Computed values

Calculations on the Ta-Re-Be compound TaRe3Be8 [P3m1] with r²SCAN yield an optical reflectivity R at 450 nm of 52 %, an optical reflectivity R at 550 nm of 52 %, an optical reflectivity R at 633 nm of 53 % and an optical reflectivity R at 650 nm of 53 %. With r²SCAN, we obtain for BaBiNbO6 (barium bismuth niobium oxide) [P-31c] a conduction-band effective mass parallel to the ab plane of 0.47 m_e and an electron effective mass along the c axis of 19 m_e. Calculations on Fr2EuAgBr6 (francium europium silver bromide) [Fm-3m] with r2SCAN+rVV10 yield a μ_0M_s of 0.20 T and a spin polarization ratio at the Fermi level of 99 %. With r2SCAN+rVV10, we obtain for Y4RuCl4 [C2/c] an effective electron mass at 13° to the ab-plane normal of 2.0 m_e, a me* (13° from [100]) of 3.8 m_e and an electron effective mass me* along the b direction of 4.3 m_e. Calculations on the Pd-Au compound PdAu6 [P4/mmm] with r²SCAN yield an unscreened Drude plasma energy of 6.25 eV, an unscreened plasma energy (minimum over polarisation directions) of 5.99 eV, a quasi-static Q_LSPR (−ε1/ε2) at 633 nm of 0.40, a percentage of solar radiation absorbed by an opaque slab of 36 %, a luminous transmittance T_lum for a 10 nm thin film of 31 % and a spectral width of the hyperbolic regime of 0.00 eV. Calculations on CaFe3Ge2 [P63/mmc] with r2SCAN with spin–orbit coupling yield a magneto-crystalline anisotropy energy density K_MCA of 0.74 MJ/m³, an E_MCA of 0.15 meV per magnetic atom, a μ₀H_a of 2.3 T, a dimensionless magnetic hardness (κ) of 1.19, a BH_max limit of 130 kJ/m³ and a spin magnetisation of 0.81 T. Calculations on CdMnPtO6 (cadmium manganese platinum oxide) [P-31c] with HSE06 yield a calculated direct band gap of 0.33 eV. With r²SCAN, we obtain for TiCo4Ga3 [I4/mmm] a partial DOS of Ti 3d states at EF per eV and Ti atom of 0.34, a partial DOS of Co 3d states at EF per eV and Co atom of 0.33, a partial DOS of Ga 4s states at EF per eV and Ga atom of 0.017 and a partial DOS of Ga 4p states at EF per eV and Ga atom of 0.12.